Computed values

Crystal & Case & Theory & Length of the defect's shortest N-N bond [angstrom] \\
\hline
AlN & N(i)-N(i), charge 0, C1 symmetry & RPBE at r2SCAN's lattice & 1.264 \\